{"compound": "KRbAu2", "space_group": "P4/mmm", "method": "DFT (PBEsol)", "remark": "without LO-TO splitting", "highest zone-center phonon [cm-1]": 135}
{"compound": "Cs2NaRhCl6", "space_group": "Fm-3m", "method": "DFT (PBEsol)", "remark": "without LO-TO splitting", "highest zone-center phonon [cm-1]": 318}
{"compound": "Sc6SiGeC2", "space_group": "Fm-3m", "system": "-0.8% equibiaxial strain in (001)", "method": "SevenNet-0 (machine-learned potential)", "remark": "without LO-TO splitting", "highest zone-center phonon [cm-1]": 602}
{"compound": "InAl4Sb5", "space_group": "I-4", "method": "hybrid DFT (HSE06)", "remark": "without LO-TO splitting", "highest zone-center phonon [cm-1]": 315}
{"compound": "Ba2AuCu", "space_group": "P4/mmm", "method": "PET-MAD-S 1.6 (machine-learned potential)", "remark": "without LO-TO splitting", "highest zone-center phonon [cm-1]": 115}
{"compound": "Sc2Ir", "space_group": "I4/mmm", "method": "DFT (PBEsol)", "remark": "without LO-TO splitting", "highest zone-center phonon [cm-1]": 271}
{"compound": "Nb3Sc2Zn", "space_group": "P4/mmm", "system": "cell parameters taken from Zr3Sc2Zn", "method": "hybrid DFT (HSE06)", "remark": "without LO-TO splitting", "highest zone-center phonon [cm-1]": 187}
{"compound": "Ga2AlAs3", "space_group": "I-4m2", "system": "pressure: 1.5 GPa", "method": "DFT (r2SCAN)", "remark": "without LO-TO splitting", "highest zone-center phonon [cm-1]": 389}
{"compound": "LuScZnIn", "space_group": "I4/mmm", "system": "+3% equibiaxial strain in (110)", "method": "DFT (PBEsol)", "remark": "without LO-TO splitting", "highest zone-center phonon [cm-1]": 206}
{"compound": "BaSnSeO6", "space_group": "P312", "method": "DFT (r2SCAN)", "remark": "without LO-TO splitting", "highest zone-center phonon [cm-1]": 675}
{"compound": "MgScZn4", "space_group": "Pmmm", "method": "hybrid DFT (HSE06)", "remark": "without LO-TO splitting", "highest zone-center phonon [cm-1]": 237}
{"compound": "AuAg4", "space_group": "I4/m", "system": "pressure: 2.5 GPa", "method": "DFT (r2SCAN)", "remark": "without LO-TO splitting", "highest zone-center phonon [cm-1]": 155}
{"compound": "MoAu3", "space_group": "Pmmn", "method": "EAM (force field)", "remark": "without LO-TO splitting", "highest zone-center phonon [cm-1]": 140}
{"compound": "In5PAs2Sb2", "space_group": "Imm2", "system": "+1.2% shear strain between [100] and [001]", "method": "DFT (PBEsol)", "remark": "without LO-TO splitting", "highest zone-center phonon [cm-1]": 305}
{"compound": "SrAg2Ga", "space_group": "R-3m", "system": "+1.6% uniaxial strain along [1-100]", "method": "DFT (r2SCAN)", "remark": "without LO-TO splitting", "highest zone-center phonon [cm-1]": 168}
{"compound": "MgZr3", "space_group": "I4/mmm", "system": "(001) plane strained biaxially by +1.5%, remaining dimensions unchanged", "method": "PET-MAD-S 1.6 (machine-learned potential)", "remark": "without LO-TO splitting", "highest zone-center phonon [cm-1]": 232}
{"compound": "CuGa3Bi2Se2", "space_group": "P-4m2", "method": "hybrid DFT (HSE06)", "remark": "without LO-TO splitting", "highest zone-center phonon [cm-1]": 233}
{"compound": "Sc2SnSe4", "space_group": "Fd-3m", "method": "PET-MAD-S 1.6 (machine-learned potential)", "remark": "without LO-TO splitting", "highest zone-center phonon [cm-1]": 262}
{"compound": "Ag2CuIn", "space_group": "Pmm2", "method": "DFT (PBEsol)", "remark": "without LO-TO splitting", "highest zone-center phonon [cm-1]": 170}
{"compound": "CdHg3Se4", "space_group": "R3m", "system": "pressure: 0.5 GPa", "method": "DFT (PBEsol)", "remark": "without LO-TO splitting", "highest zone-center phonon [cm-1]": 186}
{"compound": "Pb3Zn2HgTe6", "space_group": "C2/m", "system": "cell parameters taken from Pb3Sn2HgTe6", "method": "MACE-MPA-0 (machine-learned potential)", "remark": "without LO-TO splitting", "highest zone-center phonon [cm-1]": 174}
{"compound": "MgZn3Se3Te", "space_group": "Amm2", "system": "+3% biaxial strain in the (001) plane", "method": "DFT (r2SCAN)", "remark": "without LO-TO splitting", "highest zone-center phonon [cm-1]": 274}
{"compound": "TaAu", "space_group": "P4/nmm", "system": "+2.4% strain along the [100] axis, no transverse cell relaxation", "method": "DFT (PBEsol)", "remark": "without LO-TO splitting", "highest zone-center phonon [cm-1]": 176}
{"compound": "MgHg5Se4Te2", "space_group": "P3m1", "system": "-2% biaxial strain in the (0001) plane", "method": "PET-MAD-S 1.6 (machine-learned potential)", "remark": "without LO-TO splitting", "highest zone-center phonon [cm-1]": 267}
{"compound": "LuTi2Ga4", "space_group": "I4/mmm", "system": "+3.6% [001] uniaxial strain", "method": "DFT (PBEsol)", "remark": "without LO-TO splitting", "highest zone-center phonon [cm-1]": 287}
{"compound": "Sc6Ga2C", "space_group": "Fm-3m", "method": "DFT (PBEsol)", "remark": "without LO-TO splitting", "highest zone-center phonon [cm-1]": 555}
{"compound": "copper aluminum telluride", "space_group": "R3m", "method": "MACE-MPA-0 (machine-learned potential)", "remark": "without LO-TO splitting", "highest zone-center phonon [cm-1]": 324}
{"compound": "TlNbOBr4", "space_group": "C2", "system": "at 3 GPa", "method": "r²SCAN+rVV10", "remark": "without LO-TO splitting", "highest zone-center phonon [cm-1]": 655}
{"compound": "In2Ga3P2As3", "space_group": "Imm2", "system": "-1% equibiaxial strain in (001)", "method": "DFT (PBEsol)", "remark": "without LO-TO splitting", "highest zone-center phonon [cm-1]": 347}
{"compound": "TiPt2S2Se4", "space_group": "P3m1", "system": "-0.5% biaxial strain in the (0001) plane", "method": "GFN1-xTB (tight binding)", "remark": "doubtful: it relaxed to a cell whose proportions differ from the given one's by over 8%; without LO-TO splitting", "highest zone-center phonon [cm-1]": 273}
{"compound": "Al5P4Sb", "space_group": "R3m", "method": "PET-MAD-S 1.6 (machine-learned potential)", "remark": "without LO-TO splitting", "highest zone-center phonon [cm-1]": 462}
{"compound": "Zn4InGaO7", "space_group": "P63/mmc", "system": "+3% uniaxial strain along [1-100], other dimensions held", "method": "DFT (r2SCAN)", "remark": "without LO-TO splitting", "highest zone-center phonon [cm-1]": 616}